rev-vdW-DF2 predicts that Hf(HN(CH3)2)(N(CH3)2)CpN adsorbed on Hf/N-terminated HfN(100) (remark: some starts fell apart, so it may be short-lived) has a closest Hf(ads)–N(surf) contact of 2.23 Å, a minimum Hf(ads)-Hf(surf) bond distance of 3.02 Å, a closest N(ads)–Hf(surf) contact of 1.98 Å, a closest C(ads)–Hf(surf) contact of 2.36 Å, a d_max(Hf-N) within the adsorbate of 2.44 Å and a d_max(C-N) within the adsorbate of 1.48 Å.
vdW-DF2 gives HfI4 adsorbed on bare cubic TaN(100), distorted (coverage 0.65 per nm², intact) (remark: distant slab atoms move, so it may depend on the cell's size; the thin slab distorts; the surface is metastable, as it has a lower form) a shortest bond length between an Hf atom of the adsorbate and an N atom of the surface of 2.01 Å.